Calculated properties

(001)-oriented cristobalite SiO2 surface in No. 92, 5.2 Å thick by HSE06@PBE → VBM depth below vacuum 8.98 eV [measured: SiO2 (amorphous): ionisation energy = 9.4 eV]
ordered W0.5Mo0.5SSe in No. 8 by LDA (remark: doubtful: it includes the strain energy of another functional's geometry) → ΔEf -0.85 eV/atom